Calculated properties

WTe$_2$ (tungsten telluride), Bi incorporated on the W sublattice (BiW) in a sheet, biaxial strain ε$_∥$ = -0.75%, Bi doping level 25% | revPBE | workfunction: 4.28 eV
TaAs [I41md], (100) surface, 8.7 Å film | TPSS | workfunction: 4.75 eV